Simulation summary

compound  symmetry  functional  result
HfMnB  P-62m  MACE-MPA-0 (machine-learned potential)  shear modulus (Hill average) 126.2 GPa; Young's modulus (Hill average) 319.9 GPa; elastic constant C11 408.9 GPa; elastic constant C12 159.1 GPa; elastic constant C13 151.5 GPa; elastic constant C33 330.4 GPa
zinc-blende SiGe  F-43m  GFN1-xTB (tight binding)  shear modulus (Hill average) 39.19 GPa; Young's modulus (Hill average) 100.4 GPa; elastic constant C11 114.5 GPa; elastic constant C12 57.32 GPa; elastic constant C44 48.41 GPa; Poisson's ratio (Hill average) 0.281